Calculated properties

Within r2SCAN with HSE06 band edges, a substitutional lithium impurity at the carbon site in 4H-silicon carbide (P6_3mc, no. 186) (on the 2a site with 4 Si neighbours at a mean 1.89 Å, with the pure elements as reservoirs) (remark: not checked against measurements) is found to have a midgap formation energy of 5.97 eV and a stable charge state q at midgap EF of 2 e.

Within binary-encounter-Bethe (BEB) theory on Hartree-Fock orbitals with an ωB97M-V threshold, gaseous HfH2Cl2 (name: dichlorodihydridohafnium) (remark: not checked against measurements; Hartree-Fock's electronic state may differ from DFT's) is found to have a total electron impact ionisation cross-section at 12 eV of 0.0907 Å², a total electron impact ionisation cross-section at 15 eV of 1.24 Å², a total electron impact ionisation cross-section at 20 eV of 4.20 Å², a total electron impact ionisation cross-section at 30 eV of 7.75 Å², a total electron impact ionisation cross-section at 50 eV of 10.3 Å² and a total electron impact ionisation cross-section at 70 eV of 10.8 Å².

Within HSE06 on r2SCAN geometries, Al-doped Ge (Fd-3m, 8.1×10²⁰ cm⁻³, 1.85 at.% substitutional Al) (periodic array of neutral dopants, at the undoped r2SCAN lattice, no spin-orbit coupling, conduction band edge taken at L) (remark: not checked against measurements) is found to have a p/NA of 1.

Within PBE0-D3(BJ)//ωB97X-D3(BJ), the gas-phase dissociation La(iPrCp) → La + iPrCp (remark: not checked against measurements; a ground state's spin is unsure; an atom's spin-orbit lowering may be too small) is found to have a BDE at 0 K of 4.03 eV.

Within LAK on r2SCAN geometries, an O atom (bonded to 2 In, 1 Ga and 1 Zn; 3.16 Å from the defect) at interstitial H (charge -1; as H on metal; nearest metals In at 1.7 Å, Zn at 1.9 Å, Ga at 2.3 Å, Ga at 2.9 Å and In at 3.3 Å) in non-crystalline In–Ga–Zn oxide with [In]:[Ga]:[Zn] = 1:3:2 (remark: such values missed their lab check; a learned potential made the glass; usually not the lowest form at this charge) is found to have a NQCC C_Q for ¹⁷O of 1.65 MHz.

The reaction O-H* + W(NtBu)2(NMe2)2 → O-W(NtBu)2(NMe2)* + HNMe2 (first ligand exchange) on hydroxylated α-Al2O3(0001), with 15.3 bridging OH per nm² (1.37 nm² cell) was studied in HSE06-D3(BJ)//r2SCAN+rVV10 (remark: not checked against measurements; other bonds change too), where its overall reaction energy, from separated reactants to separated products equals -1.75 eV and its energy change from separated reactants to products still adsorbed on the surface equals -0.85 eV.

Within r2SCAN meta-GGA, Sc-doped orthorhombic Pbcn HfO2 with 6.25% of cation sites doped and charge-compensating O vacancies on 1.56% of O sites (clamped to the polar phase's (001) plane at -3% biaxial strain, in its own lowest orientation, one quasi-random Hf30Sc2O63 cell) (remark: not checked against measurements) is found to have a shortest axis of the pseudocubic unit cell of 4.879 Å, a bpc (apc ≤ bpc ≤ cpc) of 5.083 Å and a largest of the three pseudocubic cell lengths of 5.808 Å.

GeHCl2⁻(g) → GeHCl⁻(g) + Cl(g) was studied in ωB97M-V//ωB97X-D3(BJ) (remark: not checked against measurements), where its dissociation energy at 0 K equals 4.33 eV.